First-principles data

With DD-PBE0 on HSE06 geometries, we obtain for Al on Hf's site next to In on Hf's site in monoclinic HfO2 in P21/c (charge -1, spin 1/2, about C1 symmetry, nucleus: Hf with 7 O at 2.03 to 2.29 Å, 2.13 Å from the atom with the most spin) (remark: this charge is never the stable one; the isotropic part lacks core polarization) an A_iso(¹⁷⁷Hf) of -23.3 MHz and a ¹⁷⁷Hf anisotropic hyperfine parameter b (A∥ = a + 2b) of 0.72 MHz.